Calculated properties

Ir2UGe2(100) surface (P4/nmm, No. 129), 4.1 Å thick film
functional: GGA-PBEsol
remark: not the ground state
electronic DOS in a window of about ±0.2 eV centered on the Fermi energy: 1.409 states/eV per atom
degree of spin polarisation around EF: 61.34 %

Co2Al3 (I4/mmm), Mn substituting for Co, 1 in 10
functional: GGA-PBEsol
ΔE_sub: 0.66 eV

ordered Ga0.8Al0.2As0.8Sb0.2 (R3m, No. 160), Va_{Ga}^{0} defect (site 1 of 4), 30-atom cell, chemical potentials of the pure elements
functional: SOGGA
remark: doubtful: it includes the strain energy of another functional's geometry
E_form: 2.74 eV

L12 Ru3Nb, Al_{Ru} defect, on 1 of 24 sublattice sites
functional: r²SCAN
a: 3.874 Å
average distance from the impurity site to the 12 nearest atoms: 2.765 Å
ΔV/V (per-atom volumes): 0.191 %

Sr5Ag2In (Fmmm), neutral In vacancy, 32-atom cell, from the pure elements
functional: HSE06
remark: doubtful: it includes the strain energy of another functional's geometry
E_form: 1.63 eV

Pd6FeW (P4/mmm, No. 123)
functional: r²SCAN
remark: doubtful: the run may have ended in a false, metastable or unconverged electronic or spin state
electronic DOS in a window of about ±0.4 eV centered on the Fermi energy: 0.712 states/eV per atom
degree of spin polarisation around EF: -36.86 %

In2Cs2As2S, thin film exposing the (110) face, approximately 12 Å thick, indexed in the ordered unit cell, with Rb on the outermost Cs sites
functional: SCAN+rVV10
E_vac − E_CBM: 2.42 eV

chalcopyrite CdSnP2 (I-42d)
functional: PET-MAD-S 1.6 (machine-learned potential)
V/N: 25.5 Å3/atom

Pd6La2B(0001) surface (P-3m1, No. 164), 15.9 Å thick film
functional: HSE12s
electronic DOS in a window of about ±0.2 eV centered on the Fermi energy: 0.273 states/eV per atom

PtRuP (F-43m, No. 216)
functional: GGA-PBEsol
lowest optical-branch frequency at the BZ center (negative for an imaginary mode): 216.4 cm-1

In8P7N (P3m1, No. 156)
functional: r²SCAN
V/N: 24.2 Å3/atom

ordered Mg0.25Cd0.5Hg0.25Te (Pm, No. 6), Cu_{Mg} defect, on 1 of 4 sublattice sites
functional: HSE06
calculated width of the largest electronic gap close to EF: 1.136 eV
calculated electronic gap between occupied and empty levels: 0.000 eV

CoPS (Pmn21), neutral S-on-P antisite, 24-atom cell, from the pure elements
functional: r²SCAN
E_form: 0.78 eV

Ag2GeTe3 (Cmc21)
functional: r²SCAN
remark: doubtful: the gap is so narrow that the bands may be inverted
directionally averaged hole effective mass (harmonic mean): 0.265 m_0

ordered ZnS0.25Te0.75 (P3m1, No. 156)
functional: AM05
calculated width of the largest electronic gap close to EF: 0.635 eV
calculated electronic gap between occupied and empty levels: 0.635 eV

Pd2MgCa2 (Immm, No. 71)
functional: r²SCAN
V/N: 22.7 Å3/atom